Computed values

G-phase MnAl₁₂, gallium dissolved at low concentration; r2SCAN (remark: it replaces Al; with a chemical potential of 0.0 eV for the replaced atom); ΔH_sol (elemental solute reference) 0.07 eV
NiCu₇ (space group Fm3̄m, #225), manganese dissolved at low concentration; r2SCAN (remark: it replaces Cu; with a chemical potential of 0.0 eV for the replaced atom); ΔH_sol (elemental solute reference) -0.20 eV